{"compound": "HgGe2Sn2Te5", "space_group": "No. 44", "method": "r2SCAN+SOC", "calculated band gap [eV]": 0.0}
{"compound": "Ga2Al3N5", "space_group": "R3m", "system": "-1.2% biaxial strain in the (0001) plane", "method": "r2SCAN", "cell length a [Å]": 3.090, "unit cell dimension c [Å]": 38.49, "volumetric mass density [g/cm^3]": 4.546, "mean NN distance [Å]": 1.890, "shortest N–X distance (X in the first shell) [Å]": 1.878, "d_max from N to its first coordination shell [Å]": 1.957}
{"compound": "anatase TiO2", "space_group": "No. 141", "system": "[100] axis strained by +1.5%, remaining dimensions unchanged", "method": "PBEsol", "calculated band gap [eV]": 2.1, "experiment": "unstrained TiO2 (anatase, I41/amd): band gap = 3.2 eV (bulk)"}
{"compound": "Ir2CuAl", "space_group": "P4/mmm", "method": "MS-PBEl", "ΔH_f [eV atom⁻¹]": -0.4}
{"compound": "SrO4Br2", "space_group": "No. 68", "method": "TASK", "calculated lowest direct band-gap energy E_dir [eV]": 3.136}
{"compound": "Ag2Bi2O2SSe", "space_group": "No. 99", "method": "vdW-DF2", "average electron effective mass [mₑ]": 0.18}
{"compound": "MgHg3S2Se2", "space_group": "R3m", "method": "PBEsol", "Hill shear modulus [GPa]": 14.91, "Hill Young's modulus E_H [GPa]": 40.94, "C11 [GPa]": 79.52, "C12 [GPa]": 43.95, "C13 [GPa]": 38.62, "C33 [GPa]": 83.27}
{"compound": "NaScS2", "space_group": "P-3m1", "method": "vdW-DF-C09", "lowest optical phonon frequency at Γ (imaginary shown as negative) [1/cm]": 141.5}